Calculated properties

Task: estimate the PBE+D3(BJ) result for Vac<sub>Se</sub> (q = 0) (site 1 of 3) in TaWSSe<sub>3</sub> (space group P3m1) (24 atoms/cell) (remark: doubtful).
Answer: density of states within about 0.4 eV of the Fermi level 0.336 states/eV per atom

Q: What does PBEsol give for Al<sub>Si</sub> (site 1 of 4) in ordered Hf<sub>0.25</sub>Ti<sub>0.75</sub>Si (space group Pm) (6.25% Al doping)?
A: The density of states within about 0.4 eV of the Fermi level is 0.403 states/eV per atom.

Q: What does r²SCAN give for fcc Cu?
A: The density of states within about 0.4 eV of the Fermi level is 0.306 states/eV per atom, the shear modulus (Hill average) is 57.86 GPa, the Young's modulus (Hill average) is 155.2 GPa, the elastic constant C11 is 201.7 GPa, the elastic constant C12 is 143.7 GPa and the elastic constant C44 is 91.58 GPa.
Measurements on it find a shear modulus of 48 GPa (fcc), a Young's modulus of 123 GPa (approximate), a C11 of 170 GPa (fcc, single crystal, 298 K), a C12 of 123 GPa (fcc, single crystal, 298 K) and a C44 of 75.4 GPa (fcc).

Task: estimate the r²SCAN result for a neutral Sb vacancy in Ni2Zn2SbAs (space group P4mm) (24-atom cell).
Answer: density of states within about 0.4 eV of the Fermi level 0.445 states/eV per atom

Task: estimate the PBEsol result for Ta2W3CN4 (space group P-6m2).
Answer: density of states within about 0.4 eV of the Fermi level 0.391 states/eV per atom

Task: estimate the PW91 result for a neutral Cu interstitial in MoSi3C4 (space group P3m1) (32-atom cell) (remark: doubtful: the average over energy may be far from the value at the Fermi level itself, and can even change the other way).
Answer: density of states within about 0.4 eV of the Fermi level 0.345 states/eV per atom

Task: estimate the PBEsol result for Th<sub>2</sub>Zn (space group I4/mcm).
Answer: density of states within about 0.4 eV of the Fermi level 1.111 states/eV per atom, shear modulus (Hill average) 31.92 GPa, Young's modulus (Hill average) 84.01 GPa, elastic constant C11 107.8 GPa, elastic constant C12 58.18 GPa and elastic constant C13 61.86 GPa

Q: What does PBE give for TiPtSi<sub>2</sub> (space group Pm)?
A: The density of states within about 0.4 eV of the Fermi level is 0.579 states/eV per atom.

Q: What does PBE give for B<sub>C</sub> in hexagonal WC (space group P-6m2) (biaxial ε<sub>∥</sub> = -3% on (0001), doping level 1/18)?
A: The density of states within about 0.4 eV of the Fermi level is 0.189 states/eV per atom.

Task: estimate the PBEsol result for Ta<sub>i</sub> (q = 0) in anti-CdI2-type Ta<sub>2</sub>C (27 atoms/cell).
Answer: density of states within about 0.4 eV of the Fermi level 0.330 states/eV per atom

Q: What does SCAN give for TaAlB<sub>4</sub> (space group Pmmm)?
A: The density of states within about 0.4 eV of the Fermi level is 0.177 states/eV per atom.

Q: What does PBEsol give for Sn<sub>4</sub>As<sub>3</sub> (space group R-3m)?
A: The density of states within about 0.4 eV of the Fermi level is 0.326 states/eV per atom.